Calculations on orthorhombic Rb2Cu2Ti2PN3 (space group Fmm2) with PBEsol (remark: doubtful: the cell and its end members may not have kept one structure) yield a ΔH_mix relative to RbCuTiN2 (P-4m2) and RbCuTiP2 (P-4m2) of -12.82 meV per atom.